Calculated properties

InGaZnO4 (amorphous, bare surface), surface Zn atom (bonded to 4 O; 1.4 Å below the adsorbate-free surface's top heavy atom) beside reacted SiH2I2 (split into H2ISi (on O) and I (on Zn)), adsorbed at a surface density of 0.86 × 10¹⁴ per cm²
functional: r2SCAN ΔSCF on r2SCAN+rVV10 geometries
remark: its lab check passed, but had no case like this; one small patch, and a learned potential made the glass; other products may be lower
core-level Zn 2p3/2 binding-energy shift (relative to the substrate's own line): 0.18 eV
initial-state part of the Zn 2p3/2 shift (relative to the substrate's own line): 0.06 eV
final-state (screening) part of the Zn 2p3/2 shift (relative to the substrate's own line): 0.12 eV